According to optB86b-vdW on r2SCAN geometries, gallium replacing carbon (Ga<sub>C</sub>) in molybdenum hemicarbide (Mo<sub>2</sub>C) (space group Pbcn, #60) (Δμ<sub>i</sub> ≤ 0 and vacancy E<sub>f</sub> ≥ 0 as the only bounds on the rich limits, no limits from other compounds) (remark: not checked against measurements) has a dissolution energy of Ga from bulk Ga (Mo-rich) of 4.00 eV and a dissolution energy of Ga from bulk Ga (C-rich) of 4.56 eV.
At the r2SCAN on r2SCAN+rVV10 geometries level, one triplet O2 molecule in vitreous GeS<sub>2</sub> (deepest energy well in a single cell, centered 2.77 Å from the closest atom of the undisturbed matrix, with a closest contact of 3.29 Å between O and S) (remark: not checked against measurements; a learned potential made the glass; the search can miss sites where the gas takes an electron or reacts) shows a solution energy E<sub>sol</sub> (gas-phase reference, negative = bound) of -0.05 eV.
At the r2SCAN+rVV10 on r2SCAN geometries level, a-SiO<sub>2</sub> with one OH per six Si and one extra Co atom (charge state 0, averaged over the lowest-energy site in each cell) (remark: not checked against measurements; the glass is a bond-switching model) shows an insertion energy relative to bulk Co of 2.04 eV and a solution energy (atomic Co reference) of -2.85 eV.
According to PBE0-D3(BJ) on r2SCAN+rVV10 geometries, one Ne atom in vitreous Y<sub>2</sub>Si<sub>2</sub>O<sub>7</sub> (deepest energy well in a single cell, centered 2.56 Å from the closest atom of the undisturbed matrix, with a closest contact of 2.60 Å between Ne and O) (remark: not checked against measurements; a learned potential made the glass) has a solution energy E<sub>sol</sub> (gas-phase reference, negative = bound) of 0.12 eV.
At the r2SCAN level, an Sn atom dissolved interstitially in amorphous Ta<sub>2</sub>N (starting positions at the largest voids, after relaxation, mean over sites) (remark: not checked against measurements; a learned potential made the glass; an estimate, as the glass settled further at some sites) shows an insertion energy relative to bulk Sn of 1.24 eV.
At the r2SCAN level, an extra Pt atom in hydrogenated amorphous silicon nitride (SiN:H) with 20% H (charge +1, Fermi level at mid-gap, mean over cells' lowest sites) (remark: not checked against measurements; the glass is a bond-switching model; the glass settled further in some cells) shows an insertion energy relative to bulk Pt of 2.10 eV and a solution energy (atomic Pt reference) of -3.57 eV.
According to PBEsol on r2SCAN geometries, an Ir atom dissolved interstitially in amorphous Si<sub>2</sub>N<sub>2</sub>O (charge state -1, E<sub>F</sub> at midgap, averaged over the lowest-energy site of each cell) (remark: not checked against measurements; a learned potential made the glass; the guest binds to a flaw of the glass in some cells) has an insertion energy relative to bulk Ir of 2.12 eV and a solution energy (atomic Ir reference) of -6.26 eV.
According to r2SCAN+rVV10 on rescaled r2SCAN geometries, Br trapped at a vacancy of N in tantalum heminitride (Ta<sub>2</sub>N) (space group P-31m, #162) (most favorable of the nonequivalent N sites, Br surrounded by 6 Ta and 3 N, counting the cost of creating the vacancy, Br supplied by HBr with H<sub>2</sub> evolution, N chemical potential from its elemental phase) (remark: not checked against measurements) has a heat of solution without zero-point correction of 9.17 eV and an E<sub>sol</sub> incl. r2SCAN ZPE of 9.19 eV.